First-principles data

Q: What does r²SCAN give for alpha-YDS?
A: The effective mass of holes at 8° to the ac-plane normal is 8.4 m_0 and the effective mass of holes at 7° to the a-axis is 30 m_0.

Task: estimate the r²SCAN result for orthorhombic PuRa2N3 (space group Cmcm, no. 63).
Answer: effective mass of holes in the a direction 0.86 m_0, hole effective mass along the c axis 1.0 m_0 and effective mass of holes in the b direction 2.7 m_0